At the r²SCAN level, the (100) surface of TbCo4B4 [P42/nmc] (ending in B over half a plane of Co and TbCo2B2) shows a surface energy of 2.84 J/m2.

According to r2SCAN with HSE06 band edges, a F$_{O}$ center in CaCl2-type PtO$_{2}$ (in equilibrium with the host's decomposition products) (remark: further charges may be stable) has a formation energy with Fermi level at valence band top (charge +1) of -0.25 eV and a formation energy with Fermi level at valence band top (charge -1) of 3.64 eV.

According to r2SCAN+rVV10, a disordered solid solution of Hf$_{x}$Zr$_{1-x}$Se$_{2}$ (x = 0.481) [P$\bar{3}$m1] has an energy of formation of -1.56 eV/atom.

At the r²SCAN level, a disordered solid solution of Ga$_{x}$V$_{1-x}$N (x = 0.75) [P6$_{3}$mc] shows a volume of 11.6 Å³/atom.

At the HSE06 level, a Se$_{i}$ center in cinnabar-type HgSe [P3$_{2}$21] (remark: further charges may be stable) shows a transition level above valence band (+2/0) of 0.42 eV and a transition level below conduction band (+2/0) of 1.00 eV.

According to r2SCAN with HSE06 band edges, CuMg$_{2}$GaSe$_{4}$ [I$\bar{4}$2m] has a p type limit above valence band of 0.62 eV and a n type limit below conduction band of 0.60 eV.

According to PBE0, the Hf$_{Zr}$-Ta$_{Zr}$ complex in baddeleyite (ZrO$_{2}$) has a transition level above valence band (+1/0) of 4.97 eV.

According to r2SCAN with HSE06 band edges, interstitial H in antiperovskite Ca3BiN [Pm-3m] (in the growth that favours it most) (remark: further charges may be stable) has a formation energy with Fermi level in mid gap of 0.64 eV.